{"formula": "Lu2CN2O2", "sg": "P-3m1", "xc": "PBEsol", "volume [Å³/atom]": 13.0}
{"formula": "Ga2In2Ba", "sg": "I4/mmm", "case": "+3.6% biaxial strain in (110), no Poisson relaxation", "xc": "r2SCAN", "mean distance to the nearest neighbour [Å]": 2.950, "shortest distance from Ba to its first shell of neighbours [Å]": 3.634, "longest distance from Ba to its first shell of neighbours [Å]": 3.809}
{"formula": "Bi2PdCaO6", "sg": "R3", "xc": "HSE06", "calculated band gap [eV]": 2.33}
{"formula": "SiH3Br", "sg": "Cmc2_1", "case": "pressurized to 4 GPa", "xc": "HSE06+D3", "calculated band gap [eV]": 5.47}
{"formula": "BiHgSrK", "sg": "F-43m", "xc": "PET-MAD-S 1.6 (machine-learned potential)", "bulk modulus [GPa]": 24}
{"formula": "ZnAl2Se4", "sg": "I-42m", "xc": "PBEsol", "lowest optical phonon at the zone centre (negative if imaginary) [cm⁻¹]": 84.85, "mean lattice thermal conductivity at 300 K [W/(m K)]": 8.053, "lattice thermal conductivity across the c axis at 300 K [W/(m K)]": 8.725, "lattice thermal conductivity along the c axis at 300 K [W/(m K)]": 6.709, "mean lattice thermal conductivity at 300 K with a single isotope of each element [W/(m K)]": 8.383}
{"formula": "Y6C3Se2S", "sg": "C2/m", "case": "+1.5% isotropic strain within the (001) plane", "xc": "PET-MAD-S 1.6 (machine-learned potential)", "energy relative to the unstrained cell [meV/atom]": 5.388, "mean in-plane stress, positive in tension [GPa]": 2.876}
{"formula": "ordered Sn0.5Ge0.5", "sg": "P-6m2", "xc": "r2SCAN", "remark": "without LO-TO splitting", "highest zone-center phonon [cm-1]": 262}